First-principles data

MoRh$_{2}$ (space group Immm, No. 71) | DFT (r2SCAN) | EPC constant λ: 0.871 | electron mean free path λ (300 K): 3.711 nm
IrPt$_{3}$ (space group Cmmm, No. 65) | DFT-PBEsol | EPC constant λ: 0.514 | electron mean free path λ (300 K): 4.227 nm
V2CGe (space group P63/mmc), +3.38% shear strain between [1-100] and [11-20] | DFT (r2SCAN) | EPC constant λ: 0.455 | electron mean free path λ (300 K): 4.793 nm
ZrZnGa (space group C2/m, No. 12), at the lattice parameters of ZrAuGa | DFT-PBEsol | EPC constant λ: 0.328 | electron mean free path λ (300 K): 6.103 nm
TaNbPt (space group Fmmm), on the lattice of TaNbCo | DFT (r2SCAN) | EPC constant λ: 0.668 | electron mean free path λ (300 K): 2.706 nm
IrRu3 (space group Pm-3m) | DFT-PBEsol | EPC constant λ: 0.583 | electron mean free path λ (300 K): 6.417 nm
HfNb$_{2}$WP$_{4}$ (space group Pmm2, No. 25) | DFT-PBEsol (remark: doubtful) | EPC constant λ: 0.245 | electron mean free path λ (300 K): 7.359 nm
LaPdGa (space group Imm2, No. 44) | DFT (r2SCAN) | EPC constant λ: 0.557 | electron mean free path λ (300 K): 3.886 nm
V$_{6}$CuPd (space group Pm$\bar{3}$, No. 200) | DFT (r2SCAN) (remark: doubtful) | EPC constant λ: 1.641 | electron mean free path λ (300 K): 0.864 nm
VWP$_{2}$ (space group Pmc2$_{1}$, No. 26) | DFT (r2SCAN) | EPC constant λ: 0.570 | electron mean free path λ (300 K): 2.561 nm
ScNbW$_{4}$ (space group F$\bar{4}$3m, No. 216) | DFT (r2SCAN) | EPC constant λ: 0.205 | electron mean free path λ (300 K): 17.46 nm
ZrTiMoPd (space group F$\bar{4}$3m, No. 216), at the lattice parameters of ZrTiMoCu | DFT-PBEsol | EPC constant λ: 0.146 | electron mean free path λ (300 K): 13.94 nm